DFT-HSE06 run on Cs5GeSbAs2 [Pnma, orthorhombic] finished: formation energy = -0.45 eV/atom
r2SCAN0 run on sodium holmium fluoride [P-1, triclinic] finished: density = 5.33 g/cm³
PBE0 run on ZnFeO2 [P-4m2, tetragonal] finished: net magnetic moment = 0.00 μB/atom
r2SCAN+DMFT at 600 K with a fixed double counting, paramagnetic, with an assumed rate for phonons run on TaFe2Ru9Ga2Al4 [C2/m, monoclinic], double counting: fixed, bands: r2scan, kelvin: 600 (remark: sensitive to the assumed scattering) finished: Seebeck coefficient at 600 K by DMFT = 46 μV/K